formula; space group; method; compression modulus [GPa]
Rb2K5O2Br3; I4/mmm; r²SCAN; 19
ZrTeSe; P3m1; r2SCAN+rVV10; 30
C1b MnPtSb; -; r²SCAN; 118
TiTa2Fe8Al; P3m1; r²SCAN; 168
RbTlO2; R-3m; r²SCAN; 83
Ce3Al; P63/mmc; r²SCAN; 37
Pt4Si; Pbcm; r²SCAN; 237
ordered MgTe0.25Se0.75; R-3m; r2SCAN+rVV10; 63
KBaI3; R3c; r2SCAN+rVV10; 13
La3SiSb; Pnma; r2SCAN+rVV10; 54
TiIrSi; Pnma; r²SCAN; 226
Rh4SiAs3; Pm; r²SCAN; 181